Computed values

| formula | system | functional | remark | result |
|---|---|---|---|---|
| the reaction (Cp)* → CHCHCHCHCH* on Si-terminated MnP-type RhSi(011) (axes b < a < c) | - | rev-vdW-DF2 | - | C–C separation in the transition state of the bond undergoing scission 2.73 Å; magnitude of the imaginary vibrational wavenumber at the saddle point, slab kept rigid 129 cm⁻¹; total net Bader charge of the adsorbed species in the TS geometry -1.28 e; zero-point vibrational energy correction to the forward reaction barrier -0.11 eV |
| elementary step C₂H₅* + * → CH₃* + CH₂* on Si-terminated NbSi₂(10-12) | - | rev-vdW-DF2 | the surface itself rearranges | C–C separation in the transition state of the bond undergoing scission 2.16 Å; magnitude of the imaginary vibrational wavenumber at the saddle point, slab kept rigid 600 cm⁻¹; total net Bader charge of the adsorbed species in the TS geometry -0.90 e; zero-point vibrational energy correction to the forward reaction barrier -0.11 eV |
| CH₃CCH* → CH₃C* + CH* on Al/Ni-terminated NiAl(110) | - | rev-vdW-DF2 | - | C–C separation in the transition state of the bond undergoing scission 2.24 Å; magnitude of the imaginary vibrational wavenumber at the saddle point, slab kept rigid 105 cm⁻¹; total net Bader charge of the adsorbed species in the TS geometry -2.25 e; zero-point vibrational energy correction to the forward reaction barrier -0.08 eV |
| CH₂C(CH)CH₂* → CH₂CCH₂* + CH* on Al/Rh-terminated RhAl(110) | - | rev-vdW-DF2 | the saddle has no imaginary mode on a rigid slab | C–C separation in the transition state of the bond undergoing scission 2.42 Å; total net Bader charge of the adsorbed species in the TS geometry -1.23 e; zero-point vibrational energy correction to the forward reaction barrier -0.13 eV |
| elementary step CH₃C(C)CH* + * → CH₃CC* + CH* on Si-terminated TaSi₂(10-12) | - | rev-vdW-DF2 | - | C–C separation in the transition state of the bond undergoing scission 2.16 Å; magnitude of the imaginary vibrational wavenumber at the saddle point, slab kept rigid 301 cm⁻¹; total net Bader charge of the adsorbed species in the TS geometry -3.01 e; zero-point vibrational energy correction to the forward reaction barrier -0.09 eV |
| reaction C2* → 2 C* on Al-terminated γ-TiAl(110) | - | rev-vdW-DF2 | the saddle has no imaginary mode on a rigid slab; the surface itself rearranges; the barrier may be too low, as DFT didn't follow the whole path | C–C separation in the transition state of the bond undergoing scission 2.30 Å; total net Bader charge of the adsorbed species in the TS geometry -4.36 e; zero-point vibrational energy correction to the forward reaction barrier -0.05 eV |
| CHCN* → CH* + CN* on Co(0001) | - | rev-vdW-DF2 | - | C–C separation in the transition state of the bond undergoing scission 2.24 Å; magnitude of the imaginary vibrational wavenumber at the saddle point, slab kept rigid 156 cm⁻¹; total net Bader charge of the adsorbed species in the TS geometry -1.30 e; zero-point vibrational energy correction to the forward reaction barrier -0.03 eV |
| dissociation of adsorbed CCHCHC into adsorbed CHCHC and C on Si/Ti-terminated C54 TiSi₂(131) (a < b < c setting) | - | rev-vdW-DF2 | the saddle has no imaginary mode on a rigid slab; the barrier may be too low, as DFT didn't follow the whole path | C–C separation in the transition state of the bond undergoing scission 2.43 Å; total net Bader charge of the adsorbed species in the TS geometry -4.17 e; zero-point vibrational energy correction to the forward reaction barrier -0.08 eV |
| the reaction C2H2* → 2 CH* on Si-terminated tetragonal WSi2(112) | - | rev-vdW-DF2 | the surface itself rearranges | C–C separation in the transition state of the bond undergoing scission 2.19 Å; magnitude of the imaginary vibrational wavenumber at the saddle point, slab kept rigid 192 cm⁻¹; total net Bader charge of the adsorbed species in the TS geometry -2.50 e; zero-point vibrational energy correction to the forward reaction barrier -0.08 eV |
| CHCCHCHC* → CHCCH* + CHC* on Cu(111) | - | rev-vdW-DF2 | - | C–C separation in the transition state of the bond undergoing scission 2.14 Å; magnitude of the imaginary vibrational wavenumber at the saddle point, slab kept rigid 337 cm⁻¹; total net Bader charge of the adsorbed species in the TS geometry -1.09 e; zero-point vibrational energy correction to the forward reaction barrier -0.12 eV |
| CHCHC* → CHC* + CH* on Ru(10-15) | - | rev-vdW-DF2 | - | C–C separation in the transition state of the bond undergoing scission 1.75 Å; magnitude of the imaginary vibrational wavenumber at the saddle point, slab kept rigid 297 cm⁻¹; total net Bader charge of the adsorbed species in the TS geometry -1.03 e; zero-point vibrational energy correction to the forward reaction barrier -0.09 eV |
| CCHCHCHCCHC* → CHCCHCHCHC* + C* on Rh(211) | - | rev-vdW-DF2 | - | C–C separation in the transition state of the bond undergoing scission 2.04 Å; magnitude of the imaginary vibrational wavenumber at the saddle point, slab kept rigid 359 cm⁻¹; total net Bader charge of the adsorbed species in the TS geometry -0.95 e; zero-point vibrational energy correction to the forward reaction barrier -0.08 eV |
| elementary step CCHCHCC* + * → CHCHC* + C2* on Al-terminated RuAl(100) | - | rev-vdW-DF2 | - | C–C separation in the transition state of the bond undergoing scission 2.45 Å; magnitude of the imaginary vibrational wavenumber at the saddle point, slab kept rigid 232 cm⁻¹; total net Bader charge of the adsorbed species in the TS geometry -4.10 e; zero-point vibrational energy correction to the forward reaction barrier -0.08 eV |
| splitting of C₂H₆* into 2 CH₃* on the IrSi(011) slab terminated by Si atoms (axes ordered b < a < c) | - | rev-vdW-DF2 | - | C–C separation in the transition state of the bond undergoing scission 2.27 Å; magnitude of the imaginary vibrational wavenumber at the saddle point, slab kept rigid 672 cm⁻¹; total net Bader charge of the adsorbed species in the TS geometry -0.23 e; zero-point vibrational energy correction to the forward reaction barrier -0.13 eV |
| the reaction CH2C(CH)O* → CH2CO* + CH* on Ir(111) | - | rev-vdW-DF2 | - | C–C separation in the transition state of the bond undergoing scission 1.80 Å; magnitude of the imaginary vibrational wavenumber at the saddle point, slab kept rigid 442 cm⁻¹; total net Bader charge of the adsorbed species in the TS geometry -0.44 e; zero-point vibrational energy correction to the forward reaction barrier -0.07 eV |
| the reaction C2H2* → 2 CH* on Si-terminated tetragonal MoSi2(112) precovered with 7.3 Si per nm² | 1.24 nm² cell | rev-vdW-DF2 | the barrier may be too high, as the path starts above the reactants' lowest state; the surface itself rearranges; counts from the reactant's rearranged layer; the top may be too high, as its layer is in a higher form than the reactant's; the search may have missed a lower arrangement of the layer | C–C separation in the transition state of the bond undergoing scission 2.41 Å; magnitude of the imaginary vibrational wavenumber at the saddle point, slab kept rigid 286 cm⁻¹; total net Bader charge of the adsorbed species in the TS geometry -2.81 e; zero-point vibrational energy correction to the forward reaction barrier -0.10 eV |
| C₂H₂(ads) → 2 CH(ads) on IrAl(110) with Al/Ir termination | - | rev-vdW-DF2 | - | C–C separation in the transition state of the bond undergoing scission 2.18 Å; magnitude of the imaginary vibrational wavenumber at the saddle point, slab kept rigid 316 cm⁻¹; total net Bader charge of the adsorbed species in the TS geometry -1.58 e; zero-point vibrational energy correction to the forward reaction barrier -0.09 eV |
| C₂H₂(ads) → 2 CH(ads) on TiN(100) with N/Ti termination | - | rev-vdW-DF2 | - | C–C separation in the transition state of the bond undergoing scission 2.31 Å; magnitude of the imaginary vibrational wavenumber at the saddle point, slab kept rigid 313 cm⁻¹; total net Bader charge of the adsorbed species in the TS geometry -0.11 e; zero-point vibrational energy correction to the forward reaction barrier -0.06 eV |
| the reaction CH3C* → CH3* + C* on Si-terminated HfSi(210) (axes b < c < a) | - | rev-vdW-DF2 | - | C–C separation in the transition state of the bond undergoing scission 2.44 Å; magnitude of the imaginary vibrational wavenumber at the saddle point, slab kept rigid 258 cm⁻¹; total net Bader charge of the adsorbed species in the TS geometry -1.96 e; zero-point vibrational energy correction to the forward reaction barrier -0.09 eV |
| the reaction CHCC* → CH* + C2* on Co/Si-terminated CoSi2(110) | - | rev-vdW-DF2 | - | C–C separation in the transition state of the bond undergoing scission 2.26 Å; magnitude of the imaginary vibrational wavenumber at the saddle point, slab kept rigid 340 cm⁻¹; total net Bader charge of the adsorbed species in the TS geometry -3.04 e; zero-point vibrational energy correction to the forward reaction barrier -0.07 eV |
| CH₂CH* → CH₂* + CH* on Al/Sc-terminated Al₃Sc(111) | - | rev-vdW-DF2 | - | C–C separation in the transition state of the bond undergoing scission 2.20 Å; magnitude of the imaginary vibrational wavenumber at the saddle point, slab kept rigid 479 cm⁻¹; total net Bader charge of the adsorbed species in the TS geometry -2.51 e; zero-point vibrational energy correction to the forward reaction barrier -0.08 eV |
| the reaction CHCHCHCHCH* → CHCHCH* + C2H2* on Ni/Si-terminated NiSi(111) | - | rev-vdW-DF2 | - | C–C separation in the transition state of the bond undergoing scission 2.11 Å; magnitude of the imaginary vibrational wavenumber at the saddle point, slab kept rigid 447 cm⁻¹; total net Bader charge of the adsorbed species in the TS geometry -2.80 e; zero-point vibrational energy correction to the forward reaction barrier -0.07 eV |
| dissociation of an adsorbed C6 chain into CCCC* and C2* on the Co/Si-terminated CoSi(100) surface | chain-C6: a chain of bare carbon atoms | rev-vdW-DF2 | the barrier may be far too high, as the path may not begin at the reactant's lowest pose | C–C separation in the transition state of the bond undergoing scission 2.08 Å; magnitude of the imaginary vibrational wavenumber at the saddle point, slab kept rigid 430 cm⁻¹; total net Bader charge of the adsorbed species in the TS geometry -3.42 e; zero-point vibrational energy correction to the forward reaction barrier -0.07 eV |
| the reaction C2H2* → 2 CH* on Si-terminated Mo3Si(110) | - | rev-vdW-DF2 | - | C–C separation in the transition state of the bond undergoing scission 2.16 Å; magnitude of the imaginary vibrational wavenumber at the saddle point, slab kept rigid 286 cm⁻¹; total net Bader charge of the adsorbed species in the TS geometry -1.87 e; zero-point vibrational energy correction to the forward reaction barrier -0.09 eV |